Task: estimate the DFT (r2SCAN) result for Na4Zr2Si3O12 (R-3c).
Answer: distance to the next valence band 0.03 eV

Task: estimate the r²SCAN+rVV10 result for C$_{20}$H$_{8}$F$_{10}$O$_{4}$ (No. 2).
Answer: distance to the next valence band 0.01 eV

Q: What does r²SCAN+rVV10 give for Rb2TlInCl4 (P2/m)?
A: The distance to the next valence band is 0.73 eV.

Task: estimate the r²SCAN+rVV10 result for C8H12Cl2N4Zn (P-1).
Answer: distance to the next valence band 0.04 eV

Task: estimate the DFT (r2SCAN) result for LiS$_{2}$Sm (No. 166).
Answer: distance to the next valence band 0.14 eV

Task: estimate the DFT (r2SCAN) result for In$_{2}$Li$_{3}$O$_{12}$P$_{3}$ (No. 14).
Answer: distance to the next valence band 0.00 eV

Q: What does DFT (r2SCAN) give for Cd$_{4}$O$_{14}$Te$_{4}$ (No. 2)?
A: The distance to the next valence band is 0.00 eV.

Q: What does r²SCAN+rVV10 give for C$_{6}$H$_{15}$NO$_{4}$ (No. 5)?
A: The distance to the next valence band is 0.07 eV.